First-principles data

Cs4HI2Br [P2/m] by DFT-HSE06 → calculated lowest direct bandgap 4.30 eV, calculated electronic band gap E_g with SOC included 4.17 eV, calculated direct gap E_g,dir with spin-orbit coupling included 4.29 eV
orthorhombic Ba3Si2N4 [Imma] by DFT-r2SCAN → EFG tensor eigenvalue V_zz for Si 1.90 ×10²¹ V/m², EFG asymmetry parameter η at the Si site 0.12
rhombohedral Rb4PaNp3S8 [R-3m] by r2SCAN+rVV10 → protactinium 6d density of states at the Fermi energy per eV per protactinium atom 0.41, protactinium 5f density of states at the Fermi energy per eV per protactinium atom 1.79, neptunium 6d density of states at the Fermi energy per eV per neptunium atom 0.43, neptunium 5f density of states at the Fermi energy per eV per neptunium atom 0.14, sulfur 3p density of states at the Fermi energy per eV per sulfur atom 0.035
Ba6Bi2NS [Fm-3m] by r2SCAN+rVV10 → reflectance at a wavelength of 450 nm 35 %, reflectance at a wavelength of 550 nm 33 %, reflectance at a wavelength of 633 nm 32 %, reflectance at a wavelength of 650 nm 31 %